Simulation summary

Formula & Symmetry & Case & Theory & Remark & Result \\
\hline
niobium disilicide & - & (0001)-oriented film, approx. thickness 9 Å, Cr instead of the outermost Nb & PBEsol & - & DOS within ~0.2 eV of E$_{F}$ 0.672 states/eV per atom; spin polarization around the Fermi energy -27.20 %; maximum atom-resolved spin moment 2.147 μ_B \\
TaPbS$_{2}$ & P6$_{3}$/mmc, No. 194 & - & LDA & doubtful & DOS within ~0.2 eV of E$_{F}$ 0.346 states/eV per atom \\
NbCd$_{3}$ & Pm$\bar{3}$m, No. 221 & (111) facet, film 4.9 angstroms in thickness & PBEsol & - & DOS within ~0.2 eV of E$_{F}$ 1.075 states/eV per atom \\
TiVO$_{4}$ & I$\bar{4}$m2, No. 119 & - & LDA & - & DOS within ~0.2 eV of E$_{F}$ 0.544 states/eV per atom; spin polarization around the Fermi energy 89.15 %; maximum atom-resolved spin moment 0.864 μ_B \\
ScTaFeCo & P4mm, No. 99 & (110) facet, film 8.7 angstroms in thickness & r2SCAN & - & DOS within ~0.2 eV of E$_{F}$ 0.661 states/eV per atom; spin polarization around the Fermi energy -7.74 %; maximum atom-resolved spin moment 2.016 μ_B \\
RhCoAl$_{2}$ & P4/mmm, No. 123 & - & PBE & - & DOS within ~0.2 eV of E$_{F}$ 0.339 states/eV per atom; mean Fermi speed 3.714 10⁵ m/s; spin polarization around the Fermi energy 30.92 %; Hill-averaged shear modulus G$_{H}$ 107.3 GPa; Young's modulus (Voigt–Reuss–Hill average) 269.8 GPa; C11 296.8 GPa \\
SrCo$_{2}$Ge$_{2}$ & I4/mmm, No. 139 & (101) facet, film 11.2 angstroms in thickness & PBE & - & DOS within ~0.2 eV of E$_{F}$ 0.636 states/eV per atom \\
TiTaNbC3 & I4mm & (110) surface, 4.4 Å film & PBE & - & DOS within ~0.2 eV of E$_{F}$ 0.394 states/eV per atom \\